Computed values

According to r2SCAN with half a core hole, an O atom (neighbours Ga at 1.85 Å (which has 4 O), Ga at 1.90 Å (4 O), Ga at 1.98 Å (5 O)) in amorphous InGaZnO<sub>4</sub> cooled from the melt at 270 K/ps (defect-free, quenched sample 6, 1 eV broadening, energy scale calibrated to ZnO's measured peak) (remark: not checked against measurements; a learned potential made the glass) has a cross section at the 1st of 4 maxima in the O K-edge NEXAFS spectrum of 1.01 Mb, an O K-edge XAS intensity at the top of peak 2 of 4 (as a cross section) of 1.26 Mb, a maximum cross-section of the 3rd of 4 peaks in the O K-edge absorption spectrum of 1.12 Mb and an O K-edge absorption cross section at the 4th of 4 peaks of 0.46 Mb.